First-principles data

## AlAgP2SeS5 (P1, No. 1)
TASK results
remark: doubtful
conduction-band effective mass: 0.73 mₑ

## In2Al3PAs4 (Imm2)
WC results
conduction-band effective mass: 0.08 mₑ

## AlAgSe2O8 (C2/m, No. 12), 6 GPa
PBEsol results
conduction-band effective mass: 0.45 mₑ

## AlB4P5 (Imm2, No. 44)
BEEF-vdW results
remark: doubtful
conduction-band effective mass: 0.33 mₑ